First-principles data

| formula | space group | system | method | formation energy [eV] |
|---|---|---|---|---|
| alpha-PbO2-type germanium(IV) oxide | Pbcn, no. 60 | neutral hydrogen interstitial (Hᵢ), 24-atom cell, Ge-rich | PET-OMAD-S (machine-learned potential) | 0.74 |